Computed values

Within r2SCAN ΔSCF on r2SCAN+rVV10 geometries, a Cl atom (in Cl2H3HfN2; bonded to Hf; one of 2 alike) of the adsorbed product of the step O-HfCl3* + N2H4 → O-HfCl2(NHNH2)* + HCl (earlier: HfCl4 binds at O-H and loses Cl as HCl) on α-cristobalite SiO2(101) surface with 4.9 single silanol groups per nm² (surface coverage 0.61 nm⁻²) (remark: its lab check passed, but had no case like this; the product may have lower forms) is found to have a core-level Cl 2p3/2 binding energy (from the vacuum level of the adsorbate-free surface, calibrated to one measured line) of 204.47 eV. Within HSE06 ΔSCF on r2SCAN+rVV10 geometries, a Cl atom (no bond to the surface; accepting 4 H bonds from O) of reacted SiMe2Cl2 (split into C2H6ClSi (on O) and Cl (with no bond to the surface)) on amorphous Al2O3 with a surface OH density of 7.2 nm⁻² (surface coverage 0.90 nm⁻²) (remark: its lab check passed, but had no case like this; one small patch, and a learned potential made the glass; the surface is metastable, as it has a lower form; other products may be lower) is found to have a core-level Cl 2p3/2 binding energy (from the vacuum level of the adsorbate-free surface, calibrated to one measured line) of 202.97 eV. A Cl atom (in ClOS; bonded to S, and to Hf of the surface) of reacted SOCl2 (split into ClOS (on Hf and O) and Cl (on Hf)) on hydroxylated m-HfO2(-111) slab with 2.3 singly coordinated and 2.3 bridge-bonded OH groups per nm² of surface (surface coverage 0.76 nm⁻²) was studied in HSE06 ΔSCF on r2SCAN+rVV10 geometries (remark: its lab check passed, but had no case like this; other products may be lower), where its core-level Cl 2p3/2 binding energy (from the vacuum level of the adsorbate-free surface, calibrated to one measured line) equals 204.24 eV. A Cl atom (bonded to 3 Mo of the surface) of the adsorbed product of the step TaCl5 → TaCl4* + Cl* on bare (110)-oriented molybdenum surface (surface coverage 0.89 nm⁻²) was studied in RPBE ΔSCF on r2SCAN+rVV10 geometries (remark: its lab check passed, but had no case like this; the product may have lower forms), where its core-level Cl 2p3/2 binding energy (from the Fermi level, calibrated to one measured line) equals 199.33 eV. Within PBEsol ΔSCF on r2SCAN+rVV10 geometries, a Cl atom (bonded to 3 Ir of the surface) of reacted WOCl4 (split into Cl3OW (on Ir) and Cl (on Ir)) on bare (111)-oriented iridium surface (surface coverage 0.98 nm⁻²) (remark: its lab check passed, but had no case like this; other products may be lower) is found to have a core-level Cl 2p3/2 binding energy (from the Fermi level, calibrated to one measured line) of 198.85 eV. Within PBEsol ΔSCF on r2SCAN+rVV10 geometries, a Cl atom (bonded to Si, and to Ru of the surface) of intact adsorbed SiCl4 on Ru(0001), with a quarter layer of O in hcp hollows (2×2) (coverage 0.99 per nm²) (remark: its lab check passed, but had no case like this; at best metastable, as a reacted form is lower) is found to have a core-level Cl 2p3/2 binding energy (from the Fermi level, calibrated to one measured line) of 200.14 eV. Within HSE06 ΔSCF on r2SCAN+rVV10 geometries, a surface Cl atom (bonded to Hf of the adsorbate; 2.4 Å above the adsorbate-free surface's top heavy atom) beside reacted Hf(OMe)4 (turned into C4H12Cl2HfO4 (with Cl2 from the slab, on Si)) on Si(100)-(2×1) with two Cl atoms per dimer, one at each end (surface coverage 0.85 nm⁻²) (remark: its lab check passed, but had no case like this; other products may be lower) is found to have a core-level Cl 2p3/2 binding energy (from the vacuum level of the adsorbate-free surface, calibrated to one measured line) of 203.79 eV. A Cl atom (in BCl2; bonded to B) of reacted BCl3 (split into BCl2 (on N and Si) and Cl (on Si)) on adsorbate-free β-Si3N4(0001) (surface coverage 0.67 nm⁻²) was studied in HSE06 ΔSCF on r2SCAN+rVV10 geometries (remark: its lab check passed, but had no case like this; the surface is metastable, as it has a lower form; other products may be lower), where its core-level Cl 2p3/2 binding energy (from the vacuum level of the adsorbate-free surface, calibrated to one measured line) equals 206.32 eV. Within HSE06 ΔSCF on r2SCAN+rVV10 geometries, a Cl atom (bonded to Si; one of 2 alike) of intact adsorbed Si2Cl6 on amorphous InGaZnO4 with a surface OH density of 6.9 nm⁻² (surface coverage 0.86 nm⁻²) (remark: its lab check passed, but had no case like this; one small patch, and a learned potential made the glass; the surface is metastable, as it has a lower form; at best metastable, as a reacted form is lower; a bond of the surface opens) is found to have a core-level Cl 2p3/2 binding energy (from the vacuum level of the adsorbate-free surface, calibrated to one measured line) of 204.55 eV. A Cl atom (in Cl4Mo; bonded to Mo, and to Ni of the surface) of reacted MoCl5 (split into Cl4Mo (on Ni and Si) and Cl (on Si)) on clean NiSi(010) slab (Miller indices referred to the Pnma cell with b shortest) (surface coverage 0.89 nm⁻²) was studied in RPBE ΔSCF on r2SCAN+rVV10 geometries (remark: its lab check passed, but had no case like this; the thin slab distorts; the surface is metastable, as it has a lower form; other products may be lower), where its core-level Cl 2p3/2 binding energy (from the Fermi level, calibrated to one measured line) equals 198.40 eV. Within PBEsol ΔSCF on r2SCAN+rVV10 geometries, a Cl atom (bonded to 3 Cu of the surface; one of 2 alike) of reacted CCl4 (split into CCl2 (on Cu) and 2 × Cl (on Cu)) on bare Cu(111) (coverage 1.14 per nm²) (remark: its lab check passed, but had no case like this; other products may be lower) is found to have a core-level Cl 2p3/2 binding energy (from the Fermi level, calibrated to one measured line) of 198.39 eV.